First-principles data

Task: estimate the PBEsol result for SnPd2Ag (P4/mmm).
Answer: mean atomic volume 16.4 Å^3/atom

Task: estimate the PBEsol result for RhSrKF6 (P312) (+1.5% equibiaxial strain in (11-20)).
Answer: mean atomic volume 16.6 Å^3/atom

Task: estimate the r2SCAN-L result for TiFe4Si3 (P4/mmm).
Answer: mean atomic volume 10.8 Å^3/atom

Q: What does HSE06 give for Ga4NAs2Sb (I-42m)?
A: The mean atomic volume is 20.5 Å^3/atom.

Task: estimate the LDA result for Sn2Si7C (R3m).
Answer: mean atomic volume 19.8 Å^3/atom

Task: estimate the HSE06 result for AlLiSe2 (P-4m2).
Answer: mean atomic volume 22.8 Å^3/atom

Q: What does r2SCAN+D3(BJ)-ATM give for ZnTi4 (I4/mmm) (-1.2% equibiaxial strain in (100))?
A: The mean atomic volume is 16.1 Å^3/atom.

Task: estimate the PBEsol result for InAuTe2 (P1) (+0.8% equibiaxial strain in (001)).
Answer: mean atomic volume 30.0 Å^3/atom

Q: What does r2SCAN+D3(BJ) give for HfS3 (P2_1/m) (-1.5% axial strain in the [010] direction)?
A: The mean atomic volume is 20.1 Å^3/atom.

Q: What does r2SCAN-L give for MoGe (P4/nmm)?
A: The mean atomic volume is 15.4 Å^3/atom.

Q: What does mBEEF give for ScGaAl2N4 (P3m1)?
A: The mean atomic volume is 11.6 Å^3/atom.

Task: estimate the PBEsol result for GaPdTe4 (P-1).
Answer: mean atomic volume 24.8 Å^3/atom